{"compound": "Ba6SiGeO10", "space_group": "I-42m", "method": "HSE06@PBE", "calculated minimum direct band gap [eV]": 4.928}
{"compound": "Ni2Sn", "space_group": "P6_3/mmc", "system": "P = 10 GPa", "method": "GGA-PBEsol", "electronic density of states near the Fermi level (within about 0.2 eV) [states/eV per atom]": 0.571}
{"compound": "PbZn2SeTe2", "space_group": "Cm", "method": "r²SCAN", "lattice constant a [Å]": 15.98, "length of lattice vector b [Å]": 4.354, "cell length c [Å]": 10.71, "crystallographic density Dx [g cm⁻³]": 6.038, "average nearest-neighbor distance [Å]": 2.637, "conventional-cell β [degrees]": 97.23}
{"compound": "Co3Ru2PtSi3", "space_group": "Amm2", "system": "at the lattice parameters of Pd3Ru2PtSi3", "method": "GGA-PBEsol", "average nearest-neighbor distance [Å]": 2.394, "first-shell ⟨d⟩ at the Co site [Å]": 2.670}
{"compound": "LiNbBr3", "space_group": "P63/mmc", "method": "GGA-PBEsol", "crystallographic density Dx [g cm⁻³]": 3.526, "average nearest-neighbor distance [Å]": 2.498, "lattice constant a [Å]": 8.261, "cell length c [Å]": 5.411, "first-shell ⟨d⟩ at the Br site [Å]": 2.452}
{"compound": "LiHg", "space_group": "R-3m", "method": "PET-MAD-S 1.6 (machine-learned potential)", "E_f [eV/atom]": -0.26, "experiment": "LiHg (Pm-3m): formation enthalpy = -0.451 eV/atom"}
{"compound": "zirconium nitride", "space_group": "P6_3/mmc", "system": "+1.6% (0001) biaxial strain, out-of-plane dimension fixed", "method": "GGA-PBEsol", "remark": "doubtful", "average electron speed at the Fermi level [10⁵ m/s]": 4.625}
{"compound": "WMoTe4", "space_group": "P2_1/m", "method": "PBE+D3(BJ)", "E_f [eV/atom]": -0.18}